AuZn5 in #11 | PBEsol | N(E) within ~0.4 eV of E_F 0.257 states/eV per atom